DFT results

With HSE06, we obtain for Rb₃NbO₄ (P2₁3, No. 198) a theoretical bandgap energy of 5.10 eV. With r2SCAN, we obtain for Co₅Pt₄ (Cmcm, No. 63) a modulus of elasticity in shear of 84 GPa and a Young's modulus E of 225 GPa. Calculations on interstitial H in KLa₂AuO₄ (P3̄m1, No. 164) with r2SCAN, against HSE06's band edges yield a defect donor level below the conduction band edge of 1.14 eV, an acceptor energy level EA measured from the top of the valence band of 2.90 eV, a deepest defect level measured from the nearest band edge of 1.14 eV and a formation energy of interstitial H⁺ with the Fermi level at the valence band maximum (H₂ gas reference) of -1.32 eV. Calculations on LaTiClF₆ (P6₃/mmc, No. 194) with r2SCAN yield a total magnetic moment per atom of 0.00 Bohr magnetons per atom. With r2SCAN, we obtain for interstitial H in Ni₂Pd₄Pt₃ (I4mm, No. 107) a binding energy of a single interstitial H atom of 0.10 eV, a partial atomic volume of a single added H atom of 2.5 Å3, a total magnetic moment of the cell with one extra H atom relative to the pristine cell of -0.51 μB and a total moment difference M_tot(host) − M_tot(host + one H atom) of 0.51 μB. Calculations on substitutional Be on the Al site in ZnAlON (Pca2₁, No. 29) with the study of a defect (r2SCAN, against HSE06's band edges, with one trapped carrier's self-interaction removed) yield a dopant E_form (mid-gap Fermi level) of 2.19 eV. With r2SCAN+rVV10, we obtain for YBi₂O₄I (P4/mmm, No. 123) a modulus of elasticity in shear of 45 GPa and a Young's modulus E of 112 GPa. With r2SCAN, we obtain for Zr₈Pb₅C₆ (P6̄m2, No. 187) a cell volume per atom of 18.5 Å³ per atom. With r2SCAN+U+rVV10, we obtain for α-NiMoO₄ (remark: the magnetic order is undecided) a total magnetic moment per atom of 0.33 Bohr magnetons per atom. Calculations on TeI (P3̄m1, No. 164) with r2SCAN+D4 yield a formation energy per atom of -0.03 eV per atom. Measurements on TeI (α, P-1) find a formation enthalpy of -7.95 kJ/mol (298.15 K, vapour pressure). Calculations on Mg₄ZnO₅ (I4/m, No. 87) with HSE06 yield a theoretical smallest valence-to-conduction band separation at the same k-point of 5.72 eV. Calculations on Th3Ta2N7 (I4/mmm) with r2SCAN yield a formation energy per atom of -1.61 eV per atom. Calculations on RbZn₁₃ (Fm3̄c, No. 226) with r2SCAN yield a formation energy per atom of -0.08 eV per atom. With r2SCAN, we obtain for a (011)-oriented LaNb₃O₉ surface (P2₁2₁2₁, No. 19) (remark: perhaps lowered by a distortion) an E_surf of 1.06 J/m². Calculations on Tb₅Ag₂Sb (I4/mcm, No. 140) with r2SCAN+rVV10 yield a modulus of elasticity in shear of 25 GPa and a Young's modulus E of 66 GPa. With r2SCAN, we obtain for MnV₂Se₃ (P6̄m2, No. 187) a crystallographic density Dx of 5.72 g/cm3, a formation energy with respect to competing phases of 36 meV atom⁻¹ and an E_coh per atom of 4.34 eV per atom. Calculations on Ba₃CoO₅ (I4/mcm, No. 140) with r2SCAN+U yield a cell volume per atom of 17.2 Å³ per atom. Calculations on BeAl2O4 (Pnma) (element: O) with r2SCAN, initial state alone yield a site-averaged O 1s BE (initial-state approximation) of 525.93 eV and a span of 1s core-level energies over all oxygen sites without final-state effects of 0.31 eV. Calculations on MgScO(BO₃) (Pnma, No. 62) with HSE06 yield a theoretical smallest valence-to-conduction band separation at the same k-point of 6.44 eV. With r2SCAN, we obtain for TiMoGa6 (Cmmm) a crystallographic density Dx of 7.74 g/cm3, a formation energy with respect to competing phases of 22 meV atom⁻¹, an E_coh per atom of 3.69 eV per atom and a density of states at the Fermi level of 0.25 per eV per atom. Calculations on a (101̄1)-oriented TlMg₆Zn₇Te₇Se₇ surface (R3, No. 146) with r2SCAN (remark: may be polar) yield an E_surf of 0.50 J/m². With RPBE, we obtain for IrPt7Si4 (P-43m) (remark: +2.60 eV on another face) a RPBE adsorption energy of C of 3.08 eV. With r2SCAN, we obtain for ErTi₃₁C₃₁H (C2/m, No. 12) a modulus of elasticity in shear of 185 GPa and a Young's modulus E of 446 GPa. Calculations on Sm2Zr2O5SeS (P4/nmm) with r2SCAN yield a modulus of elasticity in shear of 53 GPa and a Young's modulus E of 140 GPa.